Calculated properties

r2SCAN gives HgCu2SiSSe3 [Cm, No. 8] a B0 of 69 GPa. PBEsol gives Ag3Zn3La2Sr [P-62m, No. 189] a near-Fermi-level density of states (DOS, window half-width ≈ 0.2 eV) of 0.745 states/eV per atom. r2SCAN gives MoKCs2Cl6 [Fm-3m, No. 225] a V/N of 32 Å³ per atom. HSE06 gives CsSbN2 [Fd-3m, No. 227] (at 2 GPa) an a-axis length of 8.811 Å, a volumetric mass density of 5.490 g/cm³, an average nearest-neighbor distance of 2.344 Å, a shortest N–X distance (X in the first shell) of 1.908 Å, a longest N–neighbour distance in the first coordination sphere of 1.908 Å and a relative change in volume ΔV/V0 of -1.893 %. PBEsol predicts that AlIn3N3P [P3m1, No. 156] has a V/N of 16 Å³ per atom. HSE06 gives B5P2AsSb2 [C2, No. 5] a calculated Eg of 1.7 eV. HSE06 predicts that ordered Cd0.25Mg0.75S0.625Te0.375 [P3m1, No. 156] (+1% biaxial strain in the (0001) plane) has an out-of-plane strain ε⊥ for the (0001) orientation of -0.786 %. GFN1-xTB (tight binding) predicts that TiWS2Se2 [P-6m2, No. 187] (remark: doubtful: it relaxed to a cell whose proportions differ from the given one's by over 8%) has a near-Fermi-level density of states (DOS, window half-width ≈ 0.2 eV) of 0.823 states/eV per atom. HSE06+D3(BJ) gives C13H17I2N5O2Pt [P-1, No. 2] a formation energy from the elements of -0.2 eV atom⁻¹. LAK predicts that Fe3Se4 [C2/m, No. 12] (-3% uniaxial strain along [100], other dimensions held) has a near-Fermi-level density of states (DOS, window half-width ≈ 0.2 eV) of 0.425 states/eV per atom, a spin polarization near EF of -3.34 % and a maximum atom-resolved spin moment of 2.195 Bohr magnetons. As measured, unstrained Fe3Se4 (monoclinic, pseudo NiAs type, C2/m) has an ordered moment of 2.27 μB (powder, for Fe, 4.2 K, Fe(2) site, 4(i), neutron diffraction). LDA gives C10H10Cl2ZnN6O2 [P-1, No. 2] (on the lattice of C10H10Cl2HgN6O2) (remark: doubtful) an effective mass of electrons of 6.24 m_0. BEEF-vdW predicts that thortveitite-type Sc2Ge2O7 (at 6 GPa) has a calculated Eg^dir of 4.568 eV. MACE-MPA-0 (machine-learned potential) gives Al4CuAg2 [R-3m, No. 166] a V/N of 17 Å³ per atom. r2SCAN predicts that Al2TiSr3O9 [P-3m1, No. 164] (+3% uniaxial strain along [0001]) has a near-Fermi-level density of states (DOS, window half-width ≈ 0.4 eV) of 0.546 states/eV per atom, an E_strain of 8.067 meV/atom and a stress along the uniaxial loading direction (positive for tension) of 7.803 GPa. N12 gives ScInSi2 [P-3m1] (on the lattice of ScAlSi2) a near-Fermi-level density of states (DOS, window half-width ≈ 0.2 eV) of 0.319 states/eV per atom. PBEsol+DMFT predicts that Co8WTiTa2 [P-4m2, No. 115] (at 2 GPa) has a largest long-lived d-shell local moment in the paramagnetic state of 0.322 Bohr magnetons, a max. d-shell μ_inst of 1.615 Bohr magnetons and a mass enhancement m*/m of 1.434. PBEsol+DMFT gives CuLuO3 [R-3c, No. 167] a calculated Eg of 0.0 eV. WC gives Al3NiMn2 [P4/mmm, No. 123] a magnetic moment per atom of 0.7 μB per atom. HSE06 gives SnPbGePAs [P1, No. 1] (on the lattice of CdSnGePAs) a near-Fermi-level density of states (DOS, window half-width ≈ 0.2 eV) of 0.253 states/eV per atom. rMS-RPBEl predicts that Al2Fe8Si [C2/m, No. 12] (spins alternating (010) planes) (remark: doubtful: it includes the strain energy of another functional's geometry) has a relative energy vs. the run started from ferromagnetic order of 86.06 meV per Fe atom. rev-vdW-DF2 gives ordered CuSbSe0.75S0.25Te [Pm, No. 6] (-2% biaxial strain in the (001) plane) (remark: doubtful) a hole effective mass (harmonic mean over directions) of 0.423 m_0. r2SCAN predicts that L12 Co3Nb [Pm-3m, No. 221] (+0.8% uniaxial strain along [001]) has a calculated Eg of 0.0 eV. r2SCAN+rVV10 predicts that Pt3Fe [I4/mmm, No. 139] has a near-Fermi-level density of states (DOS, window half-width ≈ 0.2 eV) of 0.815 states/eV per atom, a mean Fermi velocity ⟨vF⟩ of 3.296 10⁵ m/s, a spin polarization near EF of -19.12 %, a maximum atom-resolved spin moment of 3.473 Bohr magnetons and a μ_orb of the most magnetic element of 0.090 Bohr magnetons. Experiment gives Pt3Fe (phase not stated) an ordered moment of 3.3 μB (for Fe). r2SCAN+rVV10 gives TiNb4C5 [R-3m, No. 166] (remark: doubtful: it includes the strain energy of another functional's geometry) a formation energy from the elements of -0.8 eV atom⁻¹.